Simulation summary

Crystal & Symmetry & Case & Method & Density of electronic states g(E) within roughly 0.2 eV on either side of the Fermi level [states/eV per atom] \\
\hline
Hf$_2$Ti$_3$Ge$_4$ (010) & P2$_1$/c & 10.3-Å-thick slab & HISS & 0.461 \\
Ru$_2$ZnAl$_3$ (110) & P4/mmm & 8.8-Å-thick slab & r²SCAN+SOC & 0.327 \\